Relaxed structures from a DFT study of Mg on Ga's site at the Ga core of the 90° Shockley partial in GaSb (F-43m)

They can include metastable forms and reference structures, such as a clean host or a free molecule. Learned potentials proposed many of the starting structures, and made any amorphous part.

The defect in the dipole's cell (Ga287MgSb288, net moment 1 μB), relaxed in r2SCAN:
576
Lattice="21.2393 -21.3152 0.0118 23.7565 21.3152 -0.032 0 0 17.3492" pbc="T T T"
Sb 22.121 -18.207 0.013
Ga 24.599 -17.312 0.011
Sb 24.489 -14.655 0.008
Sb 16.975 -14.637 0.014
Ga 19.485 -13.748 0.014
Ga 26.956 -13.724 0.001
Sb 11.882 -11.09 0.027
Sb 19.444 -11.086 0.012
Sb 26.919 -11.082 0
Ga 21.954 -10.206 0.006
Sb 29.425 -7.568 -0.004
Sb 21.984 -7.546 0.008
Ga 24.491 -6.657 0.002
Ga 31.915 -6.705 0.017
Ga 9.311 -6.609 0.027
Ga 16.983 -6.641 0.001
Sb 31.964 -4.054 0.018
Sb 24.611 -3.996 0.003
Sb 9.227 -3.942 0.034
Ga 4.117 -3.107 0.006
Ga 19.668 -3.108 -0.007
Ga 27.12 -3.098 -0.005
Sb 20.019 -0.459 -0.005
Ga 1.228 0.45 0.033
Sb 22.861 3.105 -0.006
Sb 38.351 3.064 0.008
Ga 25.384 4.012 -0.005
Ga 40.848 4.019 -0.008
Ga 18.01 4.062 -0.005
Sb 33.099 6.607 0.025
Sb 18.072 6.693 0.001
Sb 25.503 6.669 -0.002
Ga 35.629 7.53 -0.002
Ga 20.555 7.568 -0.004
Ga 28.024 7.55 0.003
Sb 20.574 10.213 0.001
Sb 28.065 10.214 0
Ga 15.608 11.044 0.024
Ga 23.059 11.109 -0.007
Ga 30.583 11.103 0.016
Sb 23.017 13.763 -0.01
Sb 30.559 13.774 -0.001
Ga 18.051 14.573 -0.015
Ga 25.509 14.654 -0.012
Sb 25.385 17.311 -0.025
Ga 20.397 18.182 -0.016
Sb 3.768 -0.449 0.094
Ga 8.611 0.42 0.072
Ga 33.075 3.913 0.071
Sb 15.58 13.681 0.067
Ga 34.462 -3.261 0.19
Ga 14.971 0.679 0.315
Sb 34.984 -0.682 0.696
Ga 12.683 0.706 1.307
Sb 37.623 -0.657 1.921
Sb 13.248 -3.819 2
Sb 11.879 3.185 2
Sb 30.626 -11.104 2.146
Ga 13.181 -6.499 2.09
Ga 15.85 -3.046 2.121
Sb 31.103 -0.498 2.123
Sb 23.73 -0.445 2.149
Ga 26.279 0.46 2.092
Ga 42.513 0.472 2.141
Ga 7.039 4.045 2.12
Ga 14.304 4.147 2.121
Ga 9.416 7.582 2.1
Ga 24.112 18.193 2.148
Sb 18.389 -18.193 2.181
Ga 20.879 -17.293 2.183
Sb 20.753 -14.641 2.178
Sb 28.19 -14.63 2.152
Ga 15.658 -13.79 2.183
Ga 23.246 -13.757 2.173
Sb 15.65 -11.102 2.176
Sb 23.201 -11.101 2.171
Ga 33.125 -10.291 2.159
Ga 18.175 -10.203 2.182
Ga 25.69 -10.206 2.171
Ga 10.625 -10.143 2.198
Sb 33.112 -7.664 2.166
Sb 25.714 -7.554 2.17
Sb 18.209 -7.53 2.19
Sb 10.637 -7.445 2.194
Ga 20.737 -6.656 2.178
Ga 28.207 -6.675 2.162
Sb 5.402 -3.98 2.178
Sb 20.865 -3.993 2.185
Sb 28.302 -4.018 2.163
Ga 38.001 -3.272 2.169
Ga 30.795 -3.157 2.189
Ga 7.9 -3.06 2.232
Ga 23.391 -3.095 2.168
Sb 16.42 -0.424 2.231
Ga 5.084 0.452 2.246
Ga 18.907 0.45 2.192
Sb 4.598 3.096 2.168
Sb 19.16 3.106 2.166
Sb 26.639 3.106 2.152
Ga 36.935 3.864 2.169
Ga 21.653 4.002 2.166
Ga 29.209 3.969 2.161
Sb 29.297 6.644 2.164
Sb 36.885 6.573 2.159
Sb 21.766 6.657 2.165
Sb 14.354 6.76 2.164
Ga 31.842 7.511 2.206
Ga 16.851 7.561 2.172
Ga 24.262 7.561 2.166
Sb 16.853 10.193 2.188
Sb 24.3 10.219 2.165
Sb 31.87 10.205 2.182
Ga 19.33 11.087 2.171
Ga 26.804 11.111 2.165
Sb 19.287 13.733 2.17
Sb 26.776 13.773 2.16
Ga 21.761 14.635 2.162
Ga 29.283 14.672 2.168
Sb 21.644 17.288 2.151
Sb 23.774 20.853 2.159
Ga 35.586 -6.817 2.276
Sb 34.289 3.011 2.293
Sb 35.558 -4.186 2.377
Sb 7.666 -0.385 2.399
Ga 33.549 0.445 2.613
Sb 12.754 -0.288 3.816
Sb 41.226 -0.464 4.246
Ga 29.872 0.448 4.243
Ga 38.653 0.453 4.203
Ga 10.681 4.091 4.218
Sb 22.129 -18.205 4.35
Ga 24.606 -17.307 4.348
Sb 24.482 -14.658 4.342
Sb 16.971 -14.65 4.345
Ga 19.483 -13.759 4.344
Ga 26.961 -13.772 4.335
Sb 19.446 -11.098 4.343
Sb 26.906 -11.126 4.334
Ga 29.386 -10.256 4.319
Ga 21.954 -10.215 4.34
Ga 14.393 -10.141 4.331
Sb 21.987 -7.556 4.338
Sb 29.38 -7.623 4.329
Sb 14.4 -7.447 4.307
Ga 31.879 -6.852 4.334
Ga 24.489 -6.658 4.335
Sb 31.88 -4.234 4.331
Sb 24.609 -4.002 4.331
Ga 19.607 -3.087 4.346
Ga 27.112 -3.108 4.328
Mg 11.924 -2.94 4.272
Sb 27.384 -0.453 4.303
Ga 1.25 0.458 4.329
Sb 15.474 3.147 4.273
Sb 22.87 3.101 4.332
Sb 38.32 3.098 4.322
Sb 8.214 3.197 4.317
Ga 17.955 4.008 4.332
Ga 25.394 4.002 4.324
Ga 40.844 4.006 4.309
Sb 10.655 6.725 4.254
Sb 18.049 6.656 4.34
Sb 25.511 6.664 4.328
Ga 20.536 7.541 4.333
Ga 35.63 7.517 4.338
Ga 13.128 7.592 4.334
Ga 28.032 7.552 4.328
Sb 13.116 10.217 4.339
Sb 20.563 10.19 4.334
Sb 28.073 10.22 4.33
Ga 23.048 11.095 4.335
Ga 30.592 11.122 4.34
Sb 23.008 13.75 4.332
Sb 30.588 13.799 4.333
Ga 18.051 14.594 4.349
Ga 25.498 14.641 4.328
Sb 25.372 17.297 4.321
Ga 20.404 18.199 4.316
Sb 11.883 -11.098 4.358
Ga 16.948 -6.596 4.353
Ga 9.334 -6.52 4.365
Sb 39.212 -4.073 4.364
Sb 17.033 -3.923 4.361
Sb 9.243 -3.843 4.38
Ga 4.101 -3.122 4.355
Sb 3.759 -0.46 4.351
Sb 19.988 -0.439 4.416
Ga 15.187 0.495 4.376
Ga 22.536 0.451 4.356
Sb 30.436 3.064 4.358
Sb 33.093 6.598 4.408
Ga 15.618 11.028 4.366
Sb 15.6 13.656 4.407
Ga 34.289 -3.29 4.542
Ga 33.057 3.902 4.467
Ga 8.803 0.62 4.662
Sb 33.802 -0.696 5.067
Ga 11.111 0.639 5.659
Sb 31.151 -0.671 6.263
Sb 37.665 -0.504 6.435
Ga 42.492 0.456 6.421
Sb 11.836 3.136 6.375
Ga 9.427 7.57 6.44
Sb 18.361 -18.205 6.514
Ga 20.859 -17.308 6.517
Sb 20.74 -14.652 6.517
Sb 28.19 -14.623 6.517
Ga 23.236 -13.77 6.514
Ga 15.705 -13.738 6.511
Sb 15.673 -11.067 6.495
Sb 23.189 -11.113 6.511
Sb 30.63 -11.107 6.485
Ga 33.116 -10.256 6.52
Ga 10.623 -10.156 6.526
Ga 18.194 -10.191 6.509
Ga 25.678 -10.223 6.501
Sb 25.695 -7.573 6.505
Sb 33.107 -7.629 6.53
Sb 10.635 -7.462 6.521
Sb 18.227 -7.529 6.5
Ga 20.751 -6.656 6.505
Ga 28.188 -6.713 6.5
Ga 13.183 -6.542 6.523
Sb 28.252 -4.069 6.503
Sb 5.367 -4.017 6.538
Sb 20.877 -3.997 6.498
Sb 13.246 -3.877 6.525
Ga 30.74 -3.272 6.479
Ga 37.959 -3.169 6.511
Ga 7.851 -3.091 6.522
Ga 23.403 -3.101 6.501
Sb 23.752 -0.453 6.513
Ga 26.259 0.477 6.493
Sb 4.599 3.113 6.507
Sb 19.133 3.089 6.506
Sb 26.619 3.12 6.503
Ga 14.317 4.008 6.462
Ga 21.64 3.985 6.499
Ga 29.169 4.005 6.497
Ga 37.04 3.993 6.528
Ga 7.053 4.055 6.511
Sb 21.758 6.646 6.503
Sb 14.334 6.659 6.484
Sb 29.281 6.668 6.507
Sb 36.951 6.661 6.504
Ga 16.821 7.526 6.511
Ga 24.259 7.543 6.499
Ga 31.818 7.547 6.544
Sb 16.842 10.168 6.533
Sb 24.295 10.202 6.502
Sb 31.86 10.226 6.517
Ga 19.326 11.058 6.504
Ga 26.799 11.09 6.501
Sb 19.296 13.704 6.502
Sb 26.762 13.75 6.498
Ga 21.76 14.642 6.499
Ga 29.267 14.64 6.498
Sb 21.648 17.301 6.491
Ga 24.119 18.205 6.491
Sb 23.8 20.868 6.464
Ga 35.594 -6.805 6.581
Sb 35.564 -4.174 6.65
Ga 15.802 -3.024 6.58
Sb 7.345 -0.452 6.604
Ga 18.672 0.446 6.577
Ga 4.871 0.454 6.551
Sb 34.521 3.064 6.636
Sb 16.073 -0.352 6.719
Ga 35.238 0.491 6.945
Sb 11.076 -0.431 8.186
Ga 30.137 0.45 8.545
Ga 11.75 -3.036 8.566
Sb 27.552 -0.458 8.594
Sb 41.385 -0.467 8.628
Ga 38.902 0.437 8.555
Sb 30.474 3.092 8.637
Ga 10.693 4.082 8.555
Sb 10.648 6.711 8.606
Ga 13.132 7.553 8.648
Sb 22.121 -18.207 8.687
Ga 24.599 -17.312 8.684
Sb 24.489 -14.655 8.681
Sb 16.974 -14.636 8.686
Ga 19.484 -13.748 8.688
Ga 26.956 -13.725 8.672
Sb 11.882 -11.094 8.698
Sb 19.444 -11.086 8.683
Sb 26.919 -11.082 8.672
Ga 14.411 -10.202 8.679
Ga 21.953 -10.206 8.68
Ga 29.41 -10.213 8.654
Sb 29.425 -7.567 8.669
Sb 14.451 -7.532 8.653
Sb 21.984 -7.546 8.68
Ga 24.491 -6.657 8.676
Ga 31.915 -6.705 8.69
Ga 9.308 -6.616 8.691
Ga 16.985 -6.645 8.678
Sb 31.964 -4.053 8.69
Sb 39.202 -4.101 8.656
Sb 17.126 -3.982 8.677
Sb 24.611 -3.996 8.675
Sb 9.217 -3.95 8.689
Ga 4.114 -3.107 8.713
Ga 19.668 -3.11 8.682
Ga 27.12 -3.099 8.668
Sb 20.014 -0.46 8.671
Ga 8.609 0.419 8.742
Ga 1.233 0.451 8.707
Ga 22.525 0.456 8.657
Sb 8.274 3.1 8.653
Sb 22.859 3.103 8.672
Sb 38.35 3.065 8.681
Sb 15.523 3.23 8.672
Ga 33.074 3.912 8.746
Ga 25.382 4.01 8.672
Ga 40.847 4.02 8.665
Ga 18 4.054 8.672
Sb 33.099 6.605 8.7
Sb 18.068 6.687 8.679
Sb 25.501 6.667 8.674
Ga 28.023 7.548 8.679
Ga 35.628 7.527 8.671
Ga 20.551 7.563 8.672
Sb 13.123 10.181 8.658
Sb 20.572 10.21 8.678
Sb 28.063 10.212 8.676
Ga 15.607 11.044 8.701
Ga 23.057 11.106 8.67
Ga 30.581 11.1 8.688
Sb 15.58 13.681 8.743
Sb 23.016 13.762 8.669
Sb 30.556 13.77 8.674
Ga 18.051 14.573 8.661
Ga 25.507 14.653 8.668
Sb 25.382 17.31 8.669
Ga 20.397 18.183 8.661
Sb 3.775 -0.447 8.767
Ga 34.462 -3.261 8.863
Ga 14.953 0.666 8.992
Sb 34.983 -0.682 9.369
Ga 12.661 0.649 9.998
Sb 37.622 -0.655 10.595
Sb 13.231 -3.864 10.704
Sb 11.882 3.145 10.694
Sb 28.19 -14.627 10.824
Ga 23.246 -13.757 10.847
Sb 23.201 -11.102 10.844
Sb 30.625 -11.102 10.818
Ga 33.123 -10.288 10.833
Ga 25.69 -10.207 10.844
Sb 33.111 -7.662 10.839
Sb 25.715 -7.555 10.843
Ga 28.207 -6.675 10.835
Ga 13.179 -6.553 10.776
Sb 28.303 -4.019 10.836
Ga 37.998 -3.27 10.843
Ga 15.861 -3.052 10.817
Ga 23.4 -3.096 10.844
Sb 31.104 -0.499 10.797
Sb 23.733 -0.445 10.823
Ga 26.282 0.46 10.767
Ga 42.514 0.473 10.815
Sb 4.598 3.097 10.842
Sb 19.151 3.101 10.844
Sb 26.641 3.106 10.827
Ga 36.935 3.862 10.843
Ga 7.034 4.049 10.79
Ga 21.647 3.999 10.843
Ga 29.21 3.968 10.836
Ga 14.29 4.141 10.804
Sb 29.298 6.643 10.839
Sb 36.886 6.571 10.833
Sb 21.764 6.655 10.841
Sb 14.351 6.753 10.841
Ga 9.416 7.585 10.77
Ga 16.846 7.557 10.848
Ga 24.261 7.561 10.842
Sb 24.303 10.221 10.842
Ga 19.328 11.085 10.847
Ga 26.808 11.116 10.842
Sb 19.286 13.732 10.846
Sb 26.785 13.779 10.839
Ga 21.759 14.635 10.839
Ga 29.295 14.682 10.845
Sb 21.639 17.288 10.831
Ga 24.105 18.193 10.833
Sb 23.775 20.853 10.832
Sb 18.388 -18.192 10.854
Ga 20.88 -17.293 10.857
Sb 20.753 -14.641 10.852
Ga 15.661 -13.799 10.859
Sb 15.656 -11.114 10.854
Ga 10.625 -10.159 10.871
Ga 18.178 -10.209 10.857
Sb 10.636 -7.463 10.857
Sb 18.216 -7.536 10.862
Ga 20.743 -6.66 10.853
Sb 5.453 -3.968 10.873
Sb 20.878 -3.996 10.861
Ga 30.796 -3.157 10.861
Ga 7.969 -3.03 10.902
Sb 16.411 -0.432 10.907
Ga 18.903 0.444 10.871
Ga 5.087 0.453 10.92
Ga 31.842 7.508 10.882
Sb 16.852 10.19 10.864
Sb 31.869 10.203 10.856
Ga 35.584 -6.816 10.951
Sb 34.289 3.01 10.968
Sb 35.556 -4.185 11.05
Sb 7.679 -0.365 11.08
Ga 33.549 0.445 11.287
Sb 12.671 -0.382 12.538
Ga 12.084 -2.98 12.91
Sb 41.225 -0.463 12.92
Ga 29.874 0.448 12.918
Ga 38.652 0.454 12.877
Sb 15.441 3.099 12.948
Ga 10.675 4.1 12.889
Sb 10.656 6.731 12.924
Sb 22.129 -18.205 13.024
Ga 24.606 -17.307 13.023
Sb 16.973 -14.654 13.021
Sb 24.481 -14.658 13.016
Ga 19.484 -13.762 13.02
Ga 26.959 -13.772 13.008
Sb 11.884 -11.104 13.033
Sb 19.45 -11.101 13.018
Sb 26.905 -11.125 13.008
Ga 29.385 -10.253 12.991
Ga 14.398 -10.16 13.009
Ga 21.958 -10.218 13.015
Sb 21.992 -7.559 13.014
Sb 29.379 -7.621 13.003
Sb 14.414 -7.468 12.984
Ga 31.878 -6.851 13.008
Ga 24.493 -6.66 13.01
Ga 16.961 -6.608 13.028
Ga 9.393 -6.498 13.037
Sb 31.879 -4.234 13.006
Sb 39.207 -4.072 13.038
Sb 24.618 -4.004 13.006
Sb 17.054 -3.935 13.037
Sb 9.413 -3.788 13.039
Ga 4.116 -3.12 13.03
Ga 19.627 -3.087 13.022
Ga 27.119 -3.109 13.003
Sb 3.76 -0.46 13.025
Sb 27.387 -0.454 12.977
Ga 1.251 0.458 13.002
Ga 22.543 0.453 13.03
Sb 22.873 3.104 13.006
Sb 30.438 3.064 13.033
Sb 38.32 3.098 12.996
Sb 8.207 3.222 12.993
Ga 17.927 3.982 13.006
Ga 25.398 4.007 12.998
Ga 40.845 4.003 12.984
Sb 18.037 6.637 13.014
Sb 25.517 6.671 13.003
Ga 20.525 7.531 13.008
Ga 35.631 7.511 13.013
Ga 13.127 7.598 13.007
Ga 28.04 7.563 13.002
Sb 13.116 10.221 13.013
Sb 20.559 10.183 13.008
Sb 28.089 10.237 13.004
Ga 15.616 11.031 13.04
Ga 23.045 11.092 13.01
Ga 30.612 11.147 13.014
Sb 23.009 13.749 13.006
Sb 30.622 13.836 13.006
Ga 18.049 14.595 13.023
Ga 25.499 14.642 13.003
Sb 25.383 17.298 12.996
Ga 20.396 18.2 12.991
Sb 19.995 -0.44 13.09
Ga 15.156 0.427 13.055
Ga 33.058 3.9 13.142
Sb 33.094 6.596 13.083
Sb 15.599 13.658 13.081
Ga 34.288 -3.289 13.217
Ga 8.791 0.653 13.353
Sb 33.803 -0.695 13.742
Ga 11.073 0.643 14.363
Sb 31.152 -0.671 14.938
Sb 11.824 3.137 15.04
Sb 13.222 -3.861 15.148
Sb 37.666 -0.503 15.11
Ga 42.492 0.456 15.095
Ga 14.309 4.004 15.132
Ga 9.423 7.577 15.107
Sb 23.798 20.868 15.137
Sb 18.362 -18.205 15.19
Ga 20.86 -17.308 15.192
Sb 20.741 -14.652 15.193
Sb 28.187 -14.617 15.192
Ga 23.237 -13.77 15.189
Ga 15.707 -13.743 15.188
Sb 15.677 -11.073 15.173
Sb 23.191 -11.114 15.188
Sb 30.628 -11.102 15.158
Ga 33.115 -10.254 15.194
Ga 10.626 -10.163 15.202
Ga 18.198 -10.196 15.184
Ga 25.68 -10.224 15.176
Sb 25.697 -7.574 15.181
Sb 33.107 -7.627 15.205
Sb 10.636 -7.467 15.204
Sb 18.232 -7.533 15.18
Ga 20.756 -6.658 15.18
Ga 28.189 -6.714 15.176
Ga 13.175 -6.553 15.173
Sb 28.254 -4.07 15.18
Sb 5.428 -4.002 15.19
Sb 20.89 -4 15.172
Ga 30.742 -3.272 15.156
Ga 37.956 -3.169 15.186
Ga 7.932 -3.056 15.195
Ga 23.413 -3.101 15.174
Ga 15.817 -3.013 15.23
Sb 23.758 -0.453 15.187
Ga 4.861 0.45 15.231
Ga 26.263 0.479 15.167
Sb 4.596 3.111 15.182
Sb 19.132 3.091 15.177
Sb 26.622 3.122 15.177
Ga 21.641 3.987 15.17
Ga 29.171 4.007 15.171
Ga 37.041 3.992 15.204
Ga 7.043 4.062 15.189
Sb 21.759 6.648 15.175
Sb 14.33 6.654 15.153
Sb 29.283 6.671 15.181
Sb 36.952 6.66 15.18
Ga 16.817 7.524 15.182
Ga 24.261 7.547 15.172
Ga 31.82 7.549 15.218
Sb 16.841 10.166 15.205
Sb 24.301 10.207 15.174
Sb 31.862 10.229 15.193
Ga 19.323 11.057 15.177
Ga 26.806 11.097 15.174
Sb 19.294 13.703 15.175
Sb 26.774 13.759 15.169
Ga 21.757 14.642 15.171
Ga 29.281 14.654 15.17
Sb 21.644 17.3 15.16
Ga 24.113 18.205 15.157
Ga 35.593 -6.804 15.255
Sb 35.562 -4.173 15.325
Sb 7.341 -0.437 15.282
Ga 18.684 0.449 15.25
Sb 34.521 3.063 15.312
Sb 16.084 -0.35 15.397
Ga 35.239 0.491 15.621
Sb 11.087 -0.412 16.876
Ga 11.758 -3.015 17.237
Ga 38.903 0.437 17.231
Ga 30.137 0.451 17.219
Ga 10.679 4.1 17.211
Ga 14.408 -10.189 17.345
Ga 29.41 -10.214 17.33
Sb 14.445 -7.514 17.323
Sb 39.202 -4.102 17.33
Sb 17.125 -3.979 17.34
Sb 27.552 -0.457 17.27
Sb 41.385 -0.467 17.302
Ga 22.529 0.458 17.329
Sb 8.27 3.102 17.327
Sb 30.475 3.093 17.312
Sb 15.535 3.24 17.337
Sb 10.643 6.726 17.276
Ga 13.132 7.553 17.317
Sb 13.123 10.182 17.331
